Computed values

| crystal | space group | system | theory | remark | result |
|---|---|---|---|---|---|
| MnHgTe₂ | R3m | (112̄0) surface, d_slab = 9.1 Å | GGA-PBEsol | not the ground state; doubtful | density of states N(E) averaged over approximately E_F ± 0.2 eV 0.088 states/eV per atom; near-E_F spin polarization -31.34 % |
| AgGaSeTe | Cm | (010) surface, d_slab = 7.9 Å | LDA | doubtful: the cells may differ in a second way, such as a distortion that only some of them made, so their differences needn't come from the stated change | density of states N(E) averaged over approximately E_F ± 0.2 eV 0.200 states/eV per atom |
| diiron boride (Fe₂B) | I4/mcm | (101) surface, d_slab = 8.0 Å | GGA-PBE | - | density of states N(E) averaged over approximately E_F ± 0.2 eV 0.732 states/eV per atom; near-E_F spin polarization -26.28 %; largest atomic spin magnetic moment 2.695 μ_B |
| ordered Hf₀.₅Ti₀.₅Se₂ | C2/m | two-dimensional crystal, 1-layer slab | PBE+D3(BJ) | doubtful | density of states N(E) averaged over approximately E_F ± 0.2 eV 0.173 states/eV per atom |
| rutile tungsten dioxide | P4₂/mnm | (100) surface, d_slab = 10.0 Å | r²SCAN | - | density of states N(E) averaged over approximately E_F ± 0.2 eV 0.305 states/eV per atom |
| GaAl₂N₂As | I4̄m2 | (100) surface, d_slab = 6.8 Å | r²SCAN | - | density of states N(E) averaged over approximately E_F ± 0.2 eV 0.089 states/eV per atom |
| Ti₂NbN₃ | I4/mmm | (110) surface, d_slab = 4.3 Å | LDA | - | density of states N(E) averaged over approximately E_F ± 0.2 eV 0.630 states/eV per atom |
| WTaSi₄ | Cmmm | - | GGA-PBE | - | density of states N(E) averaged over approximately E_F ± 0.2 eV 0.238 states/eV per atom |
| NbOSe | P6₃mc | two-dimensional crystal, 2L | LDA | - | density of states N(E) averaged over approximately E_F ± 0.2 eV 1.188 states/eV per atom |
| MgAl | R-3m | (10-10) surface, 4.4 Å film | GGA-PBEsol | - | density of states N(E) averaged over approximately E_F ± 0.2 eV 0.420 states/eV per atom |
| ordered Zr₀.₅Ti₀.₅Si₂ | Amm2 | (010) surface, d_slab = 7.2 Å | LDA | - | density of states N(E) averaged over approximately E_F ± 0.2 eV 0.618 states/eV per atom |
| LaGa2 | - | (11-20) film, about 8 Å thick, with Si for the outermost Ga | GGA-PBEsol | doubtful | density of states N(E) averaged over approximately E_F ± 0.2 eV 0.513 states/eV per atom |
| CsCl-type BeCo | - | (110) surface, d_slab = 7.3 Å | rSCAN | - | density of states N(E) averaged over approximately E_F ± 0.2 eV 0.752 states/eV per atom; near-E_F spin polarization -57.73 %; largest atomic spin magnetic moment 1.463 μ_B |
| Ta2GeTe | Imm2 | - | GGA-PBEsol | - | density of states N(E) averaged over approximately E_F ± 0.2 eV 0.246 states/eV per atom; average Fermi velocity 3.739 10⁵ m/s |
| ordered EuS₀.₅Te₀.₅ | P4/mmm | - | GGA-PBE | - | density of states N(E) averaged over approximately E_F ± 0.2 eV 0.671 states/eV per atom; average Fermi velocity 1.291 10⁵ m/s; near-E_F spin polarization 84.44 %; largest atomic spin magnetic moment 6.603 μ_B |
| titanium disilicide (TiSi₂) | - | thin (001)-oriented layer, film thickness ~7 Å | PW91 | - | density of states N(E) averaged over approximately E_F ± 0.2 eV 0.454 states/eV per atom |
| Zr₂TiN₃ | P3̄m1 | - | GGA-PBEsol | - | density of states N(E) averaged over approximately E_F ± 0.2 eV 0.339 states/eV per atom |
| WC-type niobium nitride | P6̄m2 | - | optB88-vdW | - | density of states N(E) averaged over approximately E_F ± 0.2 eV 0.116 states/eV per atom |
| Z phase (NbCrN) | - | (100) surface, d_slab = 6.0 Å | vdW-DF-cx | - | density of states N(E) averaged over approximately E_F ± 0.2 eV 0.816 states/eV per atom |
| MnRh | Pm3̄m | (110) surface, d_slab = 12.7 Å | r2SCAN+rVV10 | - | density of states N(E) averaged over approximately E_F ± 0.2 eV 0.833 states/eV per atom; near-E_F spin polarization 47.37 %; largest atomic spin magnetic moment 4.100 μ_B |
| bcc niobium | - | - | GGA-PBEsol | - | density of states N(E) averaged over approximately E_F ± 0.2 eV 1.447 states/eV per atom; average Fermi velocity 5.845 10⁵ m/s |
| TiTaCN | R3m | (112̄0) surface, d_slab = 9.2 Å | r²SCAN | doubtful | density of states N(E) averaged over approximately E_F ± 0.2 eV 0.288 states/eV per atom |
| Fe₂Ni₃ | Immm | - | GGA-PBE | - | density of states N(E) averaged over approximately E_F ± 0.2 eV 0.863 states/eV per atom; near-E_F spin polarization -63.43 %; largest atomic spin magnetic moment 2.766 μ_B |
| IrPtSi₂ | P2₁/m | (010) surface, d_slab = 7.2 Å | r²SCAN | - | density of states N(E) averaged over approximately E_F ± 0.2 eV 0.401 states/eV per atom |